Calculated properties

optB88-vdW//r2SCAN+rVV10 gives Co(CO)3(NO) adsorbed on a full inhibitor layer of butanethiol (bound by BuSH → C4H9S* + ½ H2; 5.6 per nm²) on bare TiN(100) surface (1.78 nm² cell) (remark: not checked against measurements; its electronic state is in doubt; the reference layer relaxed to a lower form) a molecular adsorption energy (negative if bound) of -0.36 eV.